Computed values

| compound | symmetry | functional | cell length a [Å] | unit cell dimension c [Å] | mass per unit volume [g/cm^3] | average distance from each atom to its closest neighbor [Å] | minimum first-shell coordination distance d_min of Cd [Å] | d_max from Cd to its first coordination shell [Å] |
|---|---|---|---|---|---|---|---|---|
| MgCdSn₂P₄ | I4̄ | PBEsol | 5.890 | 11.50 | 4.145 | 2.524 | 2.557 | 2.557 |